Within PBEsol on HSE06 geometries, a Pt interstitial defect in 4H-SiC (4H polytype, charge -1, spin 1/2, about C1 symmetry, nucleus: Si with 4 C at 1.87 to 1.90 Å and 1 Si at 2.54 Å, 2.54 Å from the atom with the most spin) (remark: the isotropic part lacks core polarization) is found to have a ²⁹Si Fermi contact term of -34.3 MHz and a ²⁹Si dipolar hyperfine coupling T (A∥ = a_iso + 2T) of -0.93 MHz. A Se substitutional complexed with a Ga substitutional in Si-I (charge 0, spin 1/2, about C3v symmetry, nucleus: Si with 4 Si at 2.36 Å, 4.49 Å from the atom with the most spin, mean of 3 alike) was studied in r²SCAN on HSE06 geometries (remark: probably depends on the cell's size; the isotropic part lacks core polarization), where its ²⁹Si Fermi contact term equals -10.5 MHz and its ²⁹Si dipolar hyperfine coupling T (A∥ = a_iso + 2T) equals 0.09 MHz. Within r²SCAN on HSE06 geometries, Pb on Si's site in beta-Si3N4 in P63/m (charge -1, spin 1/2, about Cs symmetry, nucleus: Si with 4 N at 1.66 to 1.76 Å, 3.22 Å from the atom with the most spin, mean of 2 alike) (remark: this charge is never the stable one; the isotropic part lacks core polarization) is found to have a ²⁹Si Fermi contact term of 4.21 MHz and a ²⁹Si dipolar hyperfine coupling T (A∥ = a_iso + 2T) of -1.19 MHz. Within PBEsol on HSE06 geometries, a Sn dopant on a Si site complexed with a S dopant on an O site in low quartz (SiO2) (charge -1, spin 1/2, about C1 symmetry, nucleus: Si with 4 O at 1.57 to 1.63 Å, 3.37 Å from the atom with the most spin) (remark: the isotropic part lacks core polarization) is found to have a ²⁹Si Fermi contact term of -12.1 MHz and a ²⁹Si dipolar hyperfine coupling T (A∥ = a_iso + 2T) of -0.55 MHz.